crystal & symmetry & case & method & remark & result \\
\hline
3C-SiC & F-43m & V_C, N↑ − N↓ equivalent to 1 μB at q = +1 and 0 μB at q = 0 & HISS & a lower electronic state was found; such barriers missed their lab check, and real ones can be far lower & classical capture barrier from the configuration-coordinate curves (electron capture at charge +1) 0.01 eV; Marcus capture barrier (electron capture at charge +1) 0.01 eV; classical capture barrier from the configuration-coordinate curves (hole capture at charge 0) 0.78 eV; Marcus capture barrier (hole capture at charge 0) 0.67 eV \\
baddeleyite-type HfO2 & - & (Sn_Hf–C_O) defect complex, O site, CN = 4 (Hf), d_avg = 2.20 Å, M = 2 μB (q = 0), 1 μB (q = -1), metastable at q = 0 & r2SCAN & one charge is never the lowest (negative U); the host also self-traps holes; from an extrapolated curve; such barriers missed their lab check, and real ones can be far lower & classical capture barrier from the configuration-coordinate curves (hole capture at charge -1) 0.30 eV \\